First-principles data

| Compound | Space group | Case | Theory | Remark | Result |
|---|---|---|---|---|---|
| 2H-AlN | - | nearest-neighbor C_{N}–Ge_{Al} pair, charge -1, spin 1/2, about Cs symmetry, nucleus: Ge with 1 C at 1.91 Å and 3 N at 2.02 to 2.05 Å, part of the defect and with the most spin | r2SCAN on HSE06 geometries | this charge is never the stable one; the isotropic part lacks core polarization | ⁷³Ge isotropic HF parameter a -495 MHz; ⁷³Ge axial hyperfine parameter b (defined by A∥ = a + 2b) -10.2 MHz |
| amorphous In-Ga-O with In:Ga = 1:5 | - | Ga atom (bonded to 5 O; 3.82 Å from the defect) at an O vacancy holding one H (charge +1; as H on metal; the missing O was bonded to 3 Ga; nearest metals Ga at 1.9 Å, Ga at 2.1 Å, Ga at 2.4 Å, Ga at 3.4 Å and Ga at 3.6 Å) | DFT-r2SCAN | such values missed their lab check; a learned potential made the glass; includes a lasting rearrangement of the glass | C_Q (e²qQ/h) of ⁷¹Ga 11.6 MHz; EFG asymmetry parameter η 0.45 |
| monoclinic HfO2 | P21/c | C on O's site next to Nb on Hf's site, charge -1, on the O site with 4 Hf at 2.14 to 2.25 Å, atom: Nb with 1 C at 1.92 Å and 6 O at 2.03 to 2.28 Å, part of the defect | r2SCAN ΔSCF | such values missed their lab check, which had only other elements | ΔE_B(Nb 3d) relative to Nb_Hf (q = +1) -2.38 eV; initial-state Nb 3d binding-energy shift with respect to the Nb_Hf defect with charge +1 -2.10 eV; final-state screening term in ΔE_B(Nb 3d) relative to Nb_Hf(q = +1) -0.28 eV |
| OH-terminated bixbyite In2O3(111) with a bridging OH density of 3.4 nm⁻² | - | N atom (in C8H24N4Ta; bonded to 2 C and Ta, and to In of the surface) of the adsorbed product of the step O-H* + Ta(NMe2)5 → O-Ta(NMe2)4* + HNMe2, areal coverage of 0.56 per square nanometer | HSE06 ΔSCF on r2SCAN+rVV10 geometries | its lab check passed, but had no case like this; the product may have lower forms | N 1s BE (vs. E_vac of the adsorbate-free surface, one-point calibration to experiment) 402.35 eV |